First-principles data

unsupported w-AlN(11-20) film (P6_3mc, 12 cation layers), before adsorption by r2SCAN+rVV10 (remark: not checked against measurements) -> tensile (+) or compressive (−) surface stress along the cell's 4.97 Å axis -0.73 N/m, surface stress ⊥ 4.97 Å cell edge (+ tensile, − compressive) -0.73 N/m, magnitude of the surface stress f_xy (x along the 4.97 Å cell edge) 0.00 N/m